We ran r2SCAN on B at the Σ11 (113) symmetric tilt grain boundary about [1-10] in bcc W (solute at its minimum-energy site, area per solute 1.00 nm²) and found that its solute-to-nearest-W distance for the B solute is 2.23 Å, its net Bader charge of the B solute is -1.26 e and its atomic volume of the B solute (Voronoi) is 10.8 Å³.